Simulation summary

Calculations on rhombohedral BiFeO3 (space group R3c) (+5.4% shear strain between [1-100] and [11-20]) with PBEsol (remark: doubtful) yield a directional harmonic mean hole mass ⟨1/m_h*⟩⁻¹ of 2.409 m0.

Calculations on WHfO5 (space group Pm, #6) (+1% biaxial strain in the (001) plane) with r2SCAN yield a longest Hf–neighbour distance in the first coordination sphere of 2.216 Å and a lattice strain perpendicular to the (001) planes of -0.578 %.

With PBEsol+SOC, we obtain for FePdMn2N (space group P4/mmm) an electronic density of states near the Fermi level (within about 0.2 eV) of 1.049 states/eV per atom, a largest single-site spin moment (m_max) of 2.751 Bohr magnetons and a largest single-atom μ_orb (magnitude) of 0.049 Bohr magnetons.

Calculations on ZnMgS2 (space group P3m1, #156) with HSE06 yield a cell length a of 3.927 Å, a c lattice constant of 6.392 Å, a density ρ of 2.992 g/cm3 and an average nearest-neighbor distance of 2.376 Å.

Calculations on TiKCs2F6 (space group Fm-3m, #225) (-2.25% biaxial strain in the (111) plane, other dimensions held) with PBEsol yield a spin polarisation of the electronic states near the Fermi level of 100 %, a largest single-site spin moment (m_max) of 0.796 Bohr magnetons and a ⟨σ_∥⟩ (tension positive) of -2.163 GPa.

Calculations on C10H10FeN4O10 (space group P-1) (at 4.5 GPa) with r2SCAN (remark: doubtful: the cells may be in different spin or electronic states, so their differences needn't come from the stated change) yield a largest single-site spin moment (m_max) of 3.584 Bohr magnetons.

With PBEsol, we obtain for Pd2Co3Ru2 (space group C2/m, #12) (on the lattice of Fe2Co3Pd2) a computed E_gap of 0.00 eV.

Calculations on V3CrP4 (space group Pm, #6) (-2% biaxial strain in the (001) plane) with PET-MAD-S 1.6 (machine-learned potential) yield an E(ε) − E(0) of 10.18 meV per atom and a ⟨σ_∥⟩ (tension positive) of -6.609 GPa.